Calculated properties

crystal & system & functional & remark & ΔE$_{TS}$ (vs. separated reactants) [eV] & E$_{TS}$ − E$_{IS}$, with the adsorbed state as initial state (IS) [eV] & transition-state energy difference between the inhibited and uninhibited surfaces (inhibited − uninhibited, each at its best site) [eV] \\
\hline
NH$_2$/H-terminated Si(100)-(2×1) (one of each per dimer, all NH$_2$ on the same side of the dimer row) & reaction Ru(tmm)(CO)3 → Ru(tmm)(CO)2* + CO (Ru(tmm)(CO)3 = tricarbonyl(trimethylenemethane)ruthenium) at a full inhibitor layer of butanethiol (bound by BuSH + NH2* → C4H9S* + NH3; 3.4 per nm²), less one molecule per cell,, slab cell with a surface area of 1.18 nm² & rev-vdW-DF2//r2SCAN+rVV10 & not checked against measurements; an unconfirmed saddle & 1.32 & 1.87 & 0.11 \\